DFT results

* interstitial O in amorphous In-Ga-Zn oxide (In:Ga:Zn = 1:4:1): HSE06 (relaxed in HSE06) (remark: a learned potential made the glass; not checked against measurements, and a related check on crystals missed) SD over sites of the (0/-2) CTL above the VBM 0.29 eV